formula; symmetry; functional; result
RhBiSb; P21/c; r2SCAN; "electrons per atom (filled shells, Sb 5s) 1.7; band centre from the Fermi level (filled shells, Sb 5s) -9.50 eV; electrons per atom (filled shells, Sb 5p) 3.2; band centre from the Fermi level (filled shells, Sb 5p) -3.22 eV"
Nb11Ru; Immm; r2SCAN; "electrons per atom (filled shells, Nb 4d) 4.2; band centre from the Fermi level (filled shells, Nb 4d) -1.76 eV; electrons per atom (filled shells, Ru 4d) 7.2; band centre from the Fermi level (filled shells, Ru 4d) -2.67 eV"
K6MgBr8; Fm-3m; r2SCAN+rVV10; "electrons per atom (filled shells, K 3p) 6.0; band centre from the valence band top (filled shells, K 3p) -11.47 eV; electrons per atom (filled shells, Br 4p) 5.8; band centre from the valence band top (filled shells, Br 4p) -0.63 eV"
RaHf(BO3)2; R-3c; r2SCAN; "electrons per atom (filled shells, Hf 5d) 1.7; band centre from the valence band top (filled shells, Hf 5d) -3.97 eV; electrons per atom (filled shells, B 2p) 1.0; band centre from the valence band top (filled shells, B 2p) -4.60 eV; electrons per atom (filled shells, O 2p) 5.0; band centre from the valence band top (filled shells, O 2p) -2.92 eV"
Sm2H4S; R-3m; r2SCAN; "electrons per atom (filled shells, Sm 5d) 1.9; band centre from the valence band top (filled shells, Sm 5d) -3.64 eV; electrons per atom (filled shells, H 1s) 1.2; band centre from the valence band top (filled shells, H 1s) -3.69 eV; electrons per atom (filled shells, S 3p) 4.7; band centre from the valence band top (filled shells, S 3p) -3.32 eV"
SrSn3; P4mm; r2SCAN; "electrons per atom (filled shells, Sn 5s) 1.7; band centre from the Fermi level (filled shells, Sn 5s) -7.01 eV; electrons per atom (filled shells, Sn 5p) 2.7; band centre from the Fermi level (filled shells, Sn 5p) -2.74 eV"
YCoBN; P4/nmm; r2SCAN; "electrons per atom (filled shells, Y 4d) 1.6; band centre from the Fermi level (filled shells, Y 4d) -3.85 eV; electrons per atom (filled shells, Co 3d) 7.9; band centre from the Fermi level (filled shells, Co 3d) -1.82 eV; electrons per atom (filled shells, B 2p) 2.3; band centre from the Fermi level (filled shells, B 2p) -4.18 eV"
PdAuIn4; P4/mmm; r2SCAN; "electrons per atom (filled shells, In 5p) 2.0; band centre from the Fermi level (filled shells, In 5p) -3.39 eV"
Mg4Ag2Al; R-3m; r2SCAN; "electrons per atom (filled shells, Ag 4d) 9.9; band centre from the Fermi level (filled shells, Ag 4d) -5.69 eV; electrons per atom (filled shells, Al 3p) 3.5; band centre from the Fermi level (filled shells, Al 3p) -2.92 eV"
K2TeSe3; P21/c; r2SCAN+rVV10; "electrons per atom (filled shells, K 3p) 6.0; band centre from the valence band top (filled shells, K 3p) -12.74 eV; electrons per atom (filled shells, Te 5s) 1.8; band centre from the valence band top (filled shells, Te 5s) -11.52 eV; electrons per atom (filled shells, Te 5p) 3.3; electrons per atom (filled shells, Se 4p) 4.8"
Hf6SnC; R-3; r2SCAN; "electrons per atom (filled shells, C 2p) 3.4; band centre from the Fermi level (filled shells, C 2p) -3.80 eV"
Ca3Be2TiSi2As6O20; P-3c1; r2SCAN; "electrons per atom (filled shells, As 4p) 1.7; band centre from the valence band top (filled shells, As 4p) -3.98 eV; electrons per atom (filled shells, O 2p) 5.1; band centre from the valence band top (filled shells, O 2p) -3.37 eV"